RPBE//r²SCAN+rVV10 predicts that the reaction H(g) → H(surface) on H/Ir(111) with 1.3 H atoms nm⁻² adsorbed on the originally clean surface (0.76 nm^2 surface supercell) (remark: r2SCAN+rVV10 missed its lab check) has a mean reaction energy (from zero up to this coverage) of -2.65 eV.
transition-state theory on PBEsol with r²SCAN+rVV10's prefactor predicts that an Mo adatom on Mo(211) (remark: the same calculation in r2SCAN+rVV10 missed its lab check on barriers) has a rate per path of hopping in the second easiest direction (25 °C) of 2.2e-28 s⁻¹, a rate per path of hopping in the second easiest direction (100 °C) of 2.3e-20 s⁻¹, a rate per path of hopping in the second easiest direction (250 °C) of 3.2e-11 s⁻¹ and a rate per path of hopping in the second easiest direction (400 °C) of 3.7e-06 s⁻¹.